Computed values

TaAg3 [Pm-3m], -1.5% uniaxial strain along [111] | PBE | lattice constant a 4.158 Å | density 11.66 g/cm³ | mean distance to the nearest neighbour 2.920 Å | shortest distance from Ag to its first shell of neighbours 2.920 Å | longest distance from Ag to its first shell of neighbours 2.960 Å | mean transverse strain 0.552 %
CdBeSi2P4 [I-4] | PBE | lattice constant a 5.396 Å | lattice constant c 10.53 Å | density 3.267 g/cm³ | mean distance to the nearest neighbour 2.275 Å | shortest distance from P to its first shell of neighbours 2.227 Å | longest distance from P to its first shell of neighbours 2.514 Å